Computed values

compound	symmetry	system	method	remark	result
Mg2ScPd	Cmcm	-	HSE06	-	mean density of states in a window of roughly ±0.4 eV centred on E_F 0.501 states/eV per atom
tetragonal La2Zn3AlGe4	P-4m2	point defect Cd_Zn (5-fold site), Cd doping level: 16.7%	HISS	doubtful	mean density of states in a window of roughly ±0.4 eV centred on E_F 0.328 states/eV per atom
tetragonal La2MnPt3As4	P-4m2	neutral point defect Pt_As (site 3 of 3), 30 atoms/cell	r²SCAN+rVV10	not the ground state	mean density of states in a window of roughly ±0.4 eV centred on E_F 0.376 states/eV per atom; degree of spin polarisation around E_F -6.74 %; total spin moment per cell 12.51 Bohr magnetons; maximum local spin moment 4.055 Bohr magnetons
tetragonal Mg3Pt12Ge	P4/mmm	neutral point defect Pt_Mg (site 1 of 2), 32 atoms/cell	PBEsol	-	mean density of states in a window of roughly ±0.4 eV centred on E_F 0.753 states/eV per atom
tetragonal TaMoN	P4/nmm	point defect Cd_Ta, substitution level 1/8	r²SCAN-L	-	mean density of states in a window of roughly ±0.4 eV centred on E_F 0.281 states/eV per atom
cubic MoNi5	F-43m	point defect Nb_Mo, substitution level 1/4	WC	-	mean density of states in a window of roughly ±0.4 eV centred on E_F 0.941 states/eV per atom
hexagonal Zr6RhAl2	P-62m	neutral point defect Zr_Al, 27 atoms/cell	r2SCAN	-	mean density of states in a window of roughly ±0.4 eV centred on E_F 0.947 states/eV per atom
TaSn3S7Se	P3m1	neutral Se-on-S antisite (site 7 of 7), 36-atom cell	r²SCAN+D3(BJ)-ATM	-	mean density of states in a window of roughly ±0.4 eV centred on E_F 0.188 states/eV per atom